r2SCAN predicts that SnGe$_{8}$Si$_{3}$ [P3m1] has a lattice constant a of 4.006 Å, a c lattice constant of 19.88 Å, a calculated density of 4.713 g/cm³ and an average nearest-neighbor distance ⟨d$_{NN}$⟩ of 2.440 Å.